Simulation summary

clean Cu(111), ordered monolayer of the amine C10H6F17N (R-NH2 → RNH2*, R = 1H,1H,2H,2H-perfluorodecyl) | rev-vdW-DF2 (remark: not checked against measurements; a small difference, which magnifies errors) | reaction energy per added molecule (on going from 2.60 to 3.04 per nm², negative if favourable) -1.6 eV | reaction energy per added molecule (on going from 3.04 to 3.64 per nm², negative if favourable) -0.7 eV